Ti2WIn (P4/mmm) | r2SCAN | Ti 3d PDOS per atom integrated over occupied states 2.9 | centroid of the occupied Ti 3d PDOS (E$_F$ = 0) -1.61 eV | W 5d PDOS per atom integrated over occupied states 5.1 | centroid of the occupied W 5d PDOS (E$_F$ = 0) -1.85 eV | In 5s PDOS per atom integrated over occupied states 1.1 | centroid of the occupied In 5s PDOS (E$_F$ = 0) -6.20 eV